Computed values

The (111) face of In2NiGeO6 [P2_1/c] was studied in r2SCAN+U, where its E_vac − E_VBM equals 6.67 eV.